{"compound": "Al₂S₂BrI", "space_group": "Pmm2", "method": "SG4", "remark": "doubtful: it includes the strain energy of another functional's geometry", "formation energy [eV per atom]": -1.00}
{"compound": "LaAuS2", "space_group": "R-3m", "method": "vdW-DF", "remark": "doubtful: it includes the strain energy of another functional's geometry", "formation energy [eV per atom]": -1.47}